Computed values

Calculations on LaYSc₂O₆ [No. 123] with RPBE (remark: doubtful) yield a hole eff. mass (directional harmonic avg.) of 0.728 m_e.
With DFT-PBEsol, we obtain for LaYIn2O6 [P3m1] (at 3 GPa) a hole eff. mass (directional harmonic avg.) of 4.304 m_e.
With WC, we obtain for polar orthorhombic ZrO₂ ((001) plane strained biaxially by -3%, remaining dimensions unchanged) (remark: doubtful) a hole eff. mass (directional harmonic avg.) of 1.466 m_e.
With DFT (r2SCAN), we obtain for LaLuSc₂O₆ [No. 121] (remark: doubtful) a hole eff. mass (directional harmonic avg.) of 1.054 m_e.
With mBJ, we obtain for Li₂TaNbO₆ [No. 146] ((0001)-plane biaxial strain: -0.8%) a hole eff. mass (directional harmonic avg.) of 2.391 m_e.
With DFT (LDA), we obtain for Mo₄SSe₅Te₂ [No. 156] (ordered P3m1 structure with 12% unlike-atom pairs) (remark: doubtful: the gap is so narrow that the bands may be inverted) a hole eff. mass (directional harmonic avg.) of 0.975 m_e.
With rev-vdW-DF2, we obtain for GaAlO₃ [No. 8] (+1.5% strain applied along the [001] axis) a hole eff. mass (directional harmonic avg.) of 3.307 m_e.
With SCAN, we obtain for MgCO₃ [No. 62] (remark: doubtful) a hole eff. mass (directional harmonic avg.) of 4.649 m_e.
With GLLB-SC, we obtain for m-HfO₂ (remark: doubtful) a hole eff. mass (directional harmonic avg.) of 4.065 m_e.
Calculations on Mg₂CdZn₃O₆ [No. 8] ((001)-plane biaxial strain: +0.5%) with DFT-PBE (remark: doubtful: the differences between the cells may be largely numerical noise or rounding) yield a hole eff. mass (directional harmonic avg.) of 0.722 m_e.
With DFT-PBE, we obtain for Mg2CdIn2SiO8 [Cm] (+1.6% biaxial strain in the (001) plane, other dimensions held) (remark: doubtful) a hole eff. mass (directional harmonic avg.) of 5.134 m_e.
With DFT-PBEsol, we obtain for HfTiO4 [I-4m2] a hole eff. mass (directional harmonic avg.) of 2.463 m_e.
Calculations on PbSc2B2S7 [R32] with vdW-DF-cx yield a hole eff. mass (directional harmonic avg.) of 1.341 m_e.
Calculations on a nanosheet of BN with DFT-PBEsol yield a hole eff. mass (directional harmonic avg.) of 0.630 m_e.
With revPBE, we obtain for SnC₇ [No. 215] a hole eff. mass (directional harmonic avg.) of 0.369 m_e.
Calculations on Al₄As₃Sb [No. 8] with DFT-PBE yield a hole eff. mass (directional harmonic avg.) of 0.214 m_e.